triclinic C<sub>24</sub>H<sub>24</sub>N<sub>10</sub>O<sub>8</sub>Zn (P-1, no. 2)
functional: r2SCAN+rVV10
distance to the next valence band: 0.00 eV

rhombohedral CdPdF<sub>6</sub> (R-3, no. 148)
functional: r²SCAN
distance to the next valence band: 0.13 eV

monoclinic CsGaBP<sub>2</sub>O<sub>8</sub>(OH) (P2<sub>1</sub>/c, no. 14)
functional: r²SCAN
distance to the next valence band: 0.00 eV

hexagonal Na<sub>6</sub>ZnO<sub>4</sub> (P6<sub>3</sub>mc, no. 186)
functional: r²SCAN
distance to the next valence band: 0.00 eV

ErCo(CN)6·4H2O (Cmcm)
functional: r2SCAN+rVV10
distance to the next valence band: 0.00 eV

triclinic CsRbGeOSe<sub>2</sub> (P-1, no. 2)
functional: r2SCAN+rVV10
distance to the next valence band: 0.00 eV

triclinic C<sub>13</sub>H<sub>8</sub>N<sub>4</sub>O (P-1, no. 2)
functional: r2SCAN+rVV10
distance to the next valence band: 0.03 eV

monoclinic C<sub>10</sub>H<sub>12</sub>N<sub>2</sub> (P2<sub>1</sub>/c, no. 14)
functional: r2SCAN+rVV10
distance to the next valence band: 0.18 eV

monoclinic C<sub>8</sub>H<sub>7</sub>ClN<sub>2</sub> (C2/c, no. 15)
functional: r2SCAN+rVV10
distance to the next valence band: 0.00 eV

monoclinic (NH<sub>4</sub>)<sub>3</sub>Al<sub>2</sub>(PO<sub>4</sub>)<sub>3</sub> (C2/c, no. 15)
functional: r²SCAN
distance to the next valence band: 0.00 eV

monoclinic Rb<sub>2</sub>CaCeO<sub>4</sub> (P2/m, no. 10)
functional: r²SCAN
distance to the next valence band: 0.30 eV

monoclinic C<sub>8</sub>H<sub>12</sub>N<sub>2</sub>O<sub>3</sub> (P2<sub>1</sub>, no. 4)
functional: r2SCAN+rVV10
distance to the next valence band: 0.03 eV

tetragonal Na<sub>2</sub>InAlTe<sub>4</sub> (I-4, no. 82)
functional: r2SCAN+rVV10
distance to the next valence band: 0.36 eV

NaPtPaSe3 (Cmcm)
functional: r²SCAN
distance to the next valence band: 0.01 eV

monoclinic C<sub>5</sub>HBrClN<sub>3</sub>S (P2<sub>1</sub>/c, no. 14)
functional: r2SCAN+rVV10
distance to the next valence band: 0.00 eV

monoclinic K<sub>2</sub>ZnSbH (P2<sub>1</sub>/m, no. 11)
functional: r2SCAN+rVV10
distance to the next valence band: 0.00 eV

RuSbTe (P21)
functional: r²SCAN
distance to the next valence band: 0.16 eV

orthorhombic KBi<sub>3</sub>O<sub>4</sub>I<sub>2</sub> (Amm2, no. 38)
functional: r²SCAN
distance to the next valence band: 0.06 eV

tetragonal Sr<sub>5</sub>Ag<sub>2</sub>O<sub>8</sub> (I4/mmm, no. 139)
functional: r²SCAN
distance to the next valence band: 0.00 eV

orthorhombic Sn<sub>2</sub>OBrF (Cmme, no. 67)
functional: r²SCAN
distance to the next valence band: 0.00 eV

cubic MgZn<sub>3</sub>Se<sub>4</sub> (P-43m, no. 215)
functional: r²SCAN
distance to the next valence band: 0.00 eV

cubic Cs<sub>2</sub>NaYAt<sub>6</sub> (Fm-3m, no. 225)
functional: r2SCAN+rVV10
distance to the next valence band: 0.00 eV

trigonal potassium indium tungstate (P-3m1, no. 164)
functional: r²SCAN
distance to the next valence band: 0.00 eV

NaPb2BiCl8 (P2/m)
functional: r2SCAN+rVV10
distance to the next valence band: 0.43 eV

orthorhombic RbAgCdSe<sub>2</sub> (Cmme, no. 67)
functional: r2SCAN+rVV10
distance to the next valence band: 0.34 eV

rhombohedral Na<sub>4</sub>TbY<sub>3</sub>Te<sub>8</sub> (R-3m, no. 166)
functional: r2SCAN+rVV10
distance to the next valence band: 0.00 eV

tetragonal Zr<sub>3</sub>Pd<sub>4</sub>Bi<sub>4</sub> (I-42m, no. 121)
functional: r²SCAN
distance to the next valence band: 0.00 eV

orthorhombic BaAu<sub>2</sub>SnSe<sub>4</sub> (I222, no. 23)
functional: r2SCAN+rVV10
distance to the next valence band: 1.21 eV

triclinic KNa<sub>2</sub>NbBr<sub>8</sub> (P-1, no. 2)
functional: r2SCAN+rVV10
distance to the next valence band: 0.04 eV

2H-MoS2 (P63/mmc)
functional: r2SCAN+rVV10
distance to the next valence band: 0.57 eV

K5LiBi2 (P63/mmc)
functional: r2SCAN+rVV10
distance to the next valence band: 0.00 eV

monoclinic C<sub>7</sub>H<sub>5</sub>F<sub>2</sub>NO (P2<sub>1</sub>, no. 4)
functional: r2SCAN+rVV10
distance to the next valence band: 0.00 eV